Simulation summary

## NbRh2Al5 in Cm
DFT (PBEsol) results
formation energy: -0.51 eV per atom

## Fe7Co in R-3m
HSE06 hybrid DFT results
formation energy: -0.10 eV per atom

## PbZn7S7Se in P3m1
PET-MAD-S 1.6 (machine-learned potential) results
formation energy: -0.91 eV per atom

## PdCuAsO in P4/nmm
DFT-LDA results
remark: doubtful: it includes the strain energy of another functional's geometry
formation energy: -0.30 eV per atom

## V2W7 in P-3m1
PET-OMat-S (machine-learned potential) results
formation energy: -0.08 eV per atom

## C8H6Br2N2 in Pca21
rev-vdW-DF2 results
remark: doubtful: it includes the strain energy of another functional's geometry
formation energy: -0.05 eV per atom

## Rh7Au2 in P-31m
vdW-DF-cx results
remark: doubtful: it includes the strain energy of another functional's geometry
formation energy: 0.16 eV per atom

## BaRh2P2 in I4/mmm
r2SCAN meta-GGA results
formation energy: -1.10 eV per atom

## SnGe3Si6 in I-4m2
PET-OMAD-S (machine-learned potential) results
formation energy: 0.05 eV per atom

## VWB4 in Pmmm
MS-PBEl results
remark: doubtful: it includes the strain energy of another functional's geometry
formation energy: -0.38 eV per atom

## BaAgPO4 in P-42c
DFT-LDA results
remark: doubtful: it includes the strain energy of another functional's geometry
formation energy: -2.24 eV per atom

## AuNiS2 in P2/c
DFT (PBEsol) results
formation energy: -0.24 eV per atom

## PInO3 in Pnma
r2SCAN meta-GGA results
formation energy: -1.82 eV per atom

## Sn3Si3C4Ge2 in Pmm2
DFT (PBEsol) results
formation energy: 0.28 eV per atom

## GaAl4BP6 in Cm
MS0 results
remark: doubtful: it includes the strain energy of another functional's geometry
formation energy: -0.58 eV per atom

## ZrAgIn in P-62m
N12 results
formation energy: -0.18 eV per atom